First-principles data

| formula | space group | theory | density of states N(E) averaged over approximately E_F ± 0.2 eV [states/eV per atom] |
|---|---|---|---|
| Li2BC2 | I4/mmm | r²SCAN+SOC | 0.263 |